Calculated properties

C49 TiSi2 (space group Cmcm) by DFT (LDA) => density of electronic states g(E) within roughly 0.4 eV on either side of the Fermi level 0.279 states/eV per atom
SnHfSiGeO₈ (space group I4̄m2), neutral O vacancy defect (VO) (2-fold site), 24-atom supercell, referenced to the pure elements by DFT-PBE (remark: doubtful: it includes the strain energy of another functional's geometry) => E_f 5.27 eV
RuTiBa₂O₆ (space group P4/mmm) by DFT (r2SCAN) => V/N 12.7 Å³ per atom
Nb₄AsP₃ (space group Cm) by DFT (r2SCAN) => Nb–neighbour distance averaged over the 6 closest atoms 2.563 angstrom
C15 W₂Zr by revTPSS => density of electronic states g(E) within roughly 0.4 eV on either side of the Fermi level 0.489 states/eV per atom
Ni₂GeSi (space group P2₁/m) by DFT-PBE => density of electronic states g(E) within roughly 0.2 eV on either side of the Fermi level 0.291 states/eV per atom
VSnH (space group P-6m2) by MACE-MPA-0 (machine-learned potential) (remark: doubtful: it relaxed to a cell whose proportions differ from the given one's by over 8%) => lowest optical phonon frequency at Γ (imaginary shown as negative) 135.7 cm^-1
Ga₂TeSe (space group P6₃mc), neutral Ga-on-Te antisite (GaTe), 32-atom supercell, referenced to the pure elements by PBE+D3 (remark: doubtful: it includes the strain energy of another functional's geometry) => E_f 1.90 eV